DFT results

r2SCAN predicts that LaP5 in P21/m has a theoretical density of 3.68 g/cm^3, a decomposition energy (negative if stable) of -14 meV atom⁻¹ and a cohesive energy Ec of 4.18 eV/atom.

PBEsol predicts that orthorhombic Tb-Ni-Rh compound Tb2NiRh2 in Cmce has a theoretical density of 10.50 g/cm^3, a decomposition energy (negative if stable) of 52 meV atom⁻¹ and a density of states at the Fermi level of 0.54 per eV per atom.